Computed values

PW91 run on Bi2Sb2Se2STe3, two-dimensional (2D) nanosheet finished: E_mix (reference: Bi2Sb2Se3Te3 and Bi2Sb2S3Te3 sheets of the same type) = 1.109 meV per atom